First-principles data

Na₃OsO₄(OH)₂ [#11] | r2SCAN | bulk modulus 43 GPa